* monoclinic ZrWGe2Si2 (C2/m): GGA-PBEsol electron-phonon resistivity at 300 K 16.1 μΩ cm
* orthorhombic YCoC2 (Amm2): GGA-PBEsol electron-phonon resistivity at 300 K 46.8 μΩ cm